At the DFT-PBEsol level, the band of the bend of OH bonded to Hf and Zr (the highest in wavenumber of 3 such; one mode per cell) at the reacting site after the step O-H* + HfCl4 → O-HfCl3* + HCl on hydroxylated (-111) face of monoclinic-phase ZrO₂ with bridge-bonded OH at an areal density of 4.5 nm⁻² (cell area 1.3 nm²) (remark: not checked against measurements; the product may have lower forms) shows an infrared intensity (per cell, field normal to the surface) of 26 km/mol.
At the r2SCAN+rVV10 level, rock-salt AlN doped with 8.33 at.% Er (cation basis) (no applied stress, one SQS realization with cell contents Al₄₄Er₄N₄₈) (remark: not checked against measurements) shows a lattice constant a of 4.127 Å.